Calculated properties

Compound & Symmetry & System & Functional & Result \\
\hline
Cr5 Ni1 V6 & Immm & - & r²SCAN & volume dependence of the magnetic moment, ∂ln m/∂ln V 4.35; bulk modulus of elasticity 141 GPa \\
La6RuAu5 & Immm & - & r²SCAN & average Bader volume per La atom 22.3 Å3; average Bader volume per Ru atom 28.3 Å3; average Bader volume per Au atom 29.8 Å3 \\
Ce1 Na2 O4 Y1 & P2/m & - & r²SCAN+U & net magnetic moment μ 0.00 μB per atom \\
La1 Li2 N4 Tc1 & Pmn21 & - & HSE & calculated band gap 2.85 eV \\
H1 Nb1 S1 Se1 & R3m & - & r²SCAN+rVV10 & Vzz(Nb) -2.85 ×10²¹ V/m²; EFG asymmetry (Nb) 0.00; abs(CQ) for Nb 22.0 MHz; frequency of the uppermost Nb NQR line 3.67 MHz; Vzz(H) -0.81 ×10²¹ V/m²; EFG asymmetry (H) 0.00 \\
Ge2 Ni2 Sc1 & P4/nmm & - & r²SCAN & C_abs/V of a small sphere in water (400–700 nm) 17 μm²/μm³; C_abs/V of a small sphere in water (700–1350 nm) 6.8 μm²/μm³ \\
Yb2Ni12P7 & P-6 & - & r²SCAN & Fermi-level DOS including spin-orbit effects 0.87 per eV per atom \\
TaWS4 & Cmm2 & - & r²SCAN+rVV10 & real part of the dielectric function at 633 nm 9.6; imaginary relative permittivity (2nk) at 633 nm 0.44 \\
Sr2V3O8 & C2/m & - & r²SCAN+U & average Bader volume per Sr atom 17.3 Å3; average Bader volume per V atom 7.2 Å3; average Bader volume per O atom 14.2 Å3 \\
Am6 O12 Y1 & R-3 & - & HSE & calculated energy gap for one spin direction 5.24 eV \\
Ir1 Ni1 Sc2 & P4/mmm & Ir-193 Mossbauer data & r²SCAN & Ir isomer shift relative to Ir metal 1.92 mm/s \\
Br2 Li1 O4 Sb3 & Amm2 & - & r²SCAN & E_f -1.38 eV/atom \\